DFT (PBE) run on cubic B4P3N (space group P-43m) finished: lowest zone-centre optic mode frequency (negative when imaginary) = 333.2 cm-1, birefringence Δn (ne − no) = 0.000